DFT (r2SCAN) gives the (001) face of Au2 Cs1 Sn2 (No. 139) a surface energy per unit area of 0.12 J/m^2.
r²SCAN+rVV10 gives the (201) surface of Ca3La8N9H2 (C2/m) a work function of 2.18 eV.
DFT-PBE gives the (0001) face of Au3 Cs1 Sn4 (No. 164) a work function of 1.55 eV.
Our DFT code and PySCF (periodic CASCI) predicts that Rb2NaGaF6:Cr3+ (7 GPa) has a ⁴A_2g → ²E_g excitation energy of 1.945 eV, a ⁴T_2 absorption band maximum of 1.966 eV, a Stokes shift of the ⁴T_2 band of 0.367 eV and an optical emission energy of 1.598 eV.
r²SCAN+rVV10 predicts that Te3 Th1 (No. 11) has an atomic volume of 35.7 Å^3/atom.
HSE06 with charged-cell correction gives hexagonal 4H-SiC with Al at a doping level of 10^20 cm⁻³ (growth conditions: 2000 °C, anion share 1) a thermal ionisation energy of the acceptor of 0.213 eV.
r²SCAN+rVV10 predicts that Ce1 H1 P1 (No. 194) has a net magnetization of 0.00 μB per atom.
DFT (r2SCAN) gives NaCl-type ZrAs a mass per unit volume of 6.78 g/cc, an energy relative to competing phases of 65 meV atom⁻¹, an E_coh per atom of 5.55 eV/atom and an electronic DOS g(EF) of 0.50 per eV per atom.
r²SCAN+rVV10 predicts that Hf1 O4 Te1 (No. 29) has a theoretical smallest valence-to-conduction band separation at the same k-point of 3.59 eV.
DFT (r2SCAN) predicts that the H–Si5–H structure stretched by 2.1% and carrying 25×10¹² holes per square centimeter has a Stark shift of the band gap of -59 meV.
DFT (r2SCAN) predicts that C3 Nb1 Ti2 (No. 164) has a net magnetization of 0.00 μB per atom.
VASP (PBE, half hole) gives the dimer-reconstructed surface with HO–Si–Si(O)–NH2 units an O 1s XPS peak shift of -0.11 eV.
DFT (r2SCAN) predicts that AuBe55 (P-6) has a volumetric elastic modulus of 127 GPa, a shear modulus of elasticity of 147 GPa and a Young's modulus of 318 GPa.
DFT-PBE predicts that the (001) face of B2 Co2 Y1 (No. 139) (alternative slab cut, spin polarization off) has a work function of 2.09 eV.
PET-MAD, on structures that it relaxed and DFT didn't predicts that the (001) face of Mn2 Si2 Y1 (No. 139) (remark: on the Y side of (001), nearest to Si) has a dissociative adsorption barrier of gas-phase N2 (MLIP, on MLIP-relaxed structures) of 0.01 eV, a dissociation barrier of adsorbed N2 (MLIP, on MLIP-relaxed structures) of 0.87 eV, a MLIP transition-state energy for N2 dissociation on MLIP-relaxed structures of 0.01 eV and a N2 dissociation final-state energy EFS (adjacent fragments, ML potential energies and geometries) of 0.01 eV.
DFT (r2SCAN) gives Na1 Se5 Zr4 (No. 194) a largest local moment of 0.10 μB, a net magnetization of 0.03 T, a magnitude of the spin polarisation of the Fermi-level density of states of 51 % and a FM stabilisation energy against the most favourable competing order of 1 meV per magnetic atom.